Formula	System	Method	Remark	Result
polar orthorhombic (Pca21) Hf0.5Zr0.5O2 with Cr on 18.8% of the cation sites and compensating vacancies on 4.69% of the O sites	stress-free, one quasi-random Hf13Zr13Cr6O61 cell, lowest unconstrained path found for polarization reversal in 32 formula units	r2SCAN+rVV10	not checked against measurements; may not be the barrier out of the starting state; the saddle is unconfirmed	polarization switching barrier 83.7 meV per formula unit
[Zr(H2PO4)(OH)(H2O)6]²⁺ = [Zr(HPO4)(OH)(H2O)4]⁺ + 2 H2O + H⁺ (aqueous)	ligand, in any protonation state: phosphate	PBE0-D3(BJ)/SMD//B3LYP-D4 with 12 explicit outer waters	the same calculation in ωB97M-V/SMD missed its lab check; the method's mean absolute error on like measurements is 2.2 log units	pK_a at 25 °C -5.0